KMnO2 [P21/m]
functional: r2SCAN+U
C46: 4.4 GPa

aluminum orthoniobate [C2/m, monoclinic]
functional: DFT (r2SCAN)
C44: 62.6 GPa
C55: 66.8 GPa
C66: 59.7 GPa
C15: 2.6 GPa
C25: -4.9 GPa
C35: 1.9 GPa

Pd4Pt3P2 [P-1]
functional: DFT (r2SCAN)
C45: 18.6 GPa
C46: 7.3 GPa
C56: -1.5 GPa

Ru<sub>5</sub>TaTi<sub>4</sub> [P4/mmm, tetragonal]
functional: DFT (r2SCAN)
C11: 437 GPa
C12: 130 GPa
C13: 138 GPa
C33: 450 GPa
C44: 95.4 GPa
C66: 97.6 GPa

Ga<sub>2</sub>Ca<sub>2</sub>Ba [C2/m, monoclinic]
functional: DFT (r2SCAN)
C46: -3.1 GPa

Ga<sub>4</sub>Zn<sub>4</sub>Ca<sub>3</sub> [Immm, orthorhombic]
functional: DFT (r2SCAN)
C11: 49.6 GPa
C12: 35.7 GPa
C13: 51.4 GPa
C22: 126 GPa
C23: 31.3 GPa
C33: 115 GPa

IrHf<sub>3</sub>N [Cmcm, orthorhombic]
functional: DFT (r2SCAN)
C11: 285 GPa
C12: 166 GPa
C13: 137 GPa
C22: 297 GPa
C23: 141 GPa
C33: 345 GPa

SnZn<sub>2</sub>Mg<sub>8</sub> [C2/m, monoclinic]
functional: DFT (r2SCAN)
C44: 24.7 GPa
C55: 9.8 GPa
C66: 23.1 GPa
C15: -6.8 GPa
C25: 3.2 GPa
C35: -3.7 GPa

La3AgGa3 [C2/m]
functional: DFT (r2SCAN)
C44: 37.4 GPa
C55: 17.2 GPa
C66: 23.0 GPa
C15: -0.5 GPa
C25: -2.5 GPa
C35: 4.3 GPa

Cu5Au [Cm]
functional: DFT (r2SCAN)
C44: 55.5 GPa
C55: 55.8 GPa
C66: 52.2 GPa
C15: -33.8 GPa
C25: 15.3 GPa
C35: 13.1 GPa

C<sub>6</sub>H<sub>6</sub>N<sub>2</sub>OS<sub>2</sub> [P2<sub>1</sub>, monoclinic]
functional: r2SCAN+rVV10
C44: 4.3 GPa
C55: 5.4 GPa
C66: 9.4 GPa
C15: -3.9 GPa
C25: 1.5 GPa
C35: -1.3 GPa

CrAlTe<sub>4</sub> [P2/m, monoclinic]
functional: r2SCAN+rVV10
C46: -6.9 GPa